Simulation summary

Within HSE06 hybrid DFT, As2 P1 S3 Sc6 in C2/m (remark: without LO-TO splitting) is found to have an ω_max(Γ) of 346 cm^-1.